At the PBE level, tetragonal Tb-Ni-Cd compound Tb2NiCd8 in No. 123 shows a formation enthalpy of -0.18 eV/atom.